Calculated properties

1T-HfTe₂, Ga on the Hf site, sublattice concentration 1/9 | r²SCAN | density of states within about 0.4 eV of the Fermi energy 0.238 states/eV per atom
WCoRh7 (space group Fmm2) | r²SCAN+rVV10 | density of states within about 0.4 eV of the Fermi energy 0.975 states/eV per atom | spin polarization P close to the Fermi level 0.61 % | largest local spin magnetic moment μ_spin 1.852 Bohr magnetons
C-type Lu₂O₇Si₂, Bi on the Si site, sublattice concentration 1/8 | PBEsol | total spin magnetic moment of the cell 1 Bohr magnetons | largest local spin magnetic moment μ_spin 0.314 Bohr magnetons
rutile SnO2 (space group P42/mnm), Pt substituting for Sn, 1 in 8 | LAK (remark: doubtful: it includes the strain energy of another functional's geometry) | substitution energy 4.0 eV
FePt5Zn4 (space group P4/mmm) | HSE12 | magnetic moment per atom 0.4 μB/atom
SrCaAuZn (space group Amm2), (010) surface, 8.6 Å film | PBEsol+D3 | density of states within about 0.2 eV of the Fermi energy 0.672 states/eV per atom
tetragonal Co₂FeNi(110) surface (space group P4mm, tetragonal), film thickness 5.2 Å | BEEF-vdW | workfunction 4.8 eV
RuNi5 (space group Amm2) | SevenNet-0 (machine-learned potential) | heat of formation 0.1 eV/atom
trigonal HfN₂Ti (space group P3̄m1, trigonal) | PBEsol | density of states within about 0.4 eV of the Fermi energy 0.351 states/eV per atom
Cs3As2Cl9 (space group P-3m1), Rb substituting for Cs (site 2 of 2), 1 in 6 | DD-RSH-CAM | calculated largest E_g near the Fermi energy 4.550 eV | calculated energy gap between occupied and unoccupied states 4.550 eV
Mo3S3Se2Te (space group P3m1) | PBEsol+DMFT | max. long-lived d moment (PM state) 0.014 Bohr magnetons | maximum short-time (τ = 0) d-shell moment 1.755 Bohr magnetons
Mg6BiSbN (space group F-43m) | PET-MAD-S 1.6 (machine-learned potential) | G_VRH 21.62 GPa | Young's modulus (Voigt–Reuss–Hill average) 57.25 GPa | highest zone-center phonon frequency of the computed cell 434.7 cm^-1 | ΔH_mix relative to Mg₆Bi₂N (Fm3̄m) and Mg₆Sb₂N (Fm3̄m) 1.684 meV per atom | VRH Poisson's ratio 0.324 | v_L (polycrystal) 4.272 km/s
rhombohedral Pd₂Te₃ (space group R3̄m, rhombohedral) | PET-OMat-S (machine-learned potential) | cell volume per atom 25 Å³/atom
rhombohedral S₂Ta (space group R3̄m, rhombohedral) | rVV10 | density of states within about 0.4 eV of the Fermi energy 0.481 states/eV per atom
Sn2Ge2STe3 (space group Pm), neutral Ge-on-Sn antisite (2-fold site), 32-atom cell, from the pure elements | r²SCAN (remark: doubtful: it includes the strain energy of another functional's geometry) | formation energy 0.6 eV
Hf₂Si, (101̄0)-oriented film, ~12 Å thick, outermost Hf replaced by Ta | HSE06 | workfunction 4.2 eV
tetragonal AlBa₂In₇ (space group P4̄m2, tetragonal), neutral In monovacancy (site 3 of 5), supercell of 30 atoms | HSE06 | density of states within about 0.4 eV of the Fermi energy 0.297 states/eV per atom
cubic AlMgNbRu (space group F4̄3m, cubic), neutral Ru-on-Al antisite defect, supercell of 32 atoms | optB86b-vdW (remark: doubtful: the moment doesn't fit the electron count, so bands are partly filled on this k-mesh) | total spin magnetic moment of the cell 4.096 Bohr magnetons | largest local spin magnetic moment μ_spin 1.552 Bohr magnetons
KUO3 (space group Pm-3m) | PBEsol | lattice parameter along the a axis 4.285 Å; vs expt.: a = 4.29 Å (perovskite)
orthorhombic AgAl₂CuTi₂ (space group Amm2, orthorhombic), neutral Ag monovacancy (12-fold site), supercell of 36 atoms | HISS | density of states within about 0.4 eV of the Fermi energy 0.332 states/eV per atom | spin polarization P close to the Fermi level 0.89 % | total spin magnetic moment of the cell 19.75 Bohr magnetons | largest local spin magnetic moment μ_spin 1.555 Bohr magnetons
Se₈Ti₃Zr, neutral Se monovacancy (next to 2 Ti and 1 Zr) in a sheet, 36-site supercell, all Δμ = 0 relative to the elemental phases | r²SCAN | formation energy 1.8 eV
Ba2SrNb2O8 (space group R-3m) | PBEsol (remark: doubtful: the cell and its end members may not have kept one structure) | ΔH_mix relative to Ba₃Nb₂O₈ (R3̄m) and Sr₃Nb₂O₈ (R3̄m) 15.90 meV per atom
orthorhombic Mo₃Ta₁₃ (space group Amm2, orthorhombic) | AM05 | density of states within about 0.4 eV of the Fermi energy 1.127 states/eV per atom
Fe2Pt3 (space group Fdd2), (100) surface, 9.2 Å film | r²SCAN | workfunction 5.2 eV
orthorhombic Co₂Mo(001) surface (space group Cmcm, orthorhombic), film thickness 8.2 Å | r²SCAN | calculated VBM–CBM gap 0.0 eV
tetragonal Se₄V₅ (space group I4/m, tetragonal), La on the vanadium site (12-fold site), sublattice concentration 1/15 | PBEsol | substitution energy 3.3 eV
Pb4SnTe5 (space group Immm) | SevenNet-l3i5 (machine-learned potential) | cell volume per atom 35 Å³/atom
SrPO3F (space group P21/c) | vdW-DF3-opt1 | electron band mass 0.48 mₑ
monoclinic BaGaS₄Sb (space group P2₁/m, monoclinic) | DD-RSH-CAM | calculated largest E_g near the Fermi energy 3.361 eV | calculated energy gap between occupied and unoccupied states 3.361 eV
hexagonal GeHf₃Si₂Ti₃ (space group P6̄2m, hexagonal) | PBEsol | heat of formation -0.8 eV/atom
orthorhombic CuIr₂Si₃Sr₂(010) surface (space group Amm2, orthorhombic), film thickness 8.4 Å | PBEsol | workfunction 3.5 eV
rhombohedral Cu₄MgSc₂Y (space group R3̄m, rhombohedral), neutral Sc monovacancy, supercell of 32 atoms | r²SCAN | density of states within about 0.4 eV of the Fermi energy 0.656 states/eV per atom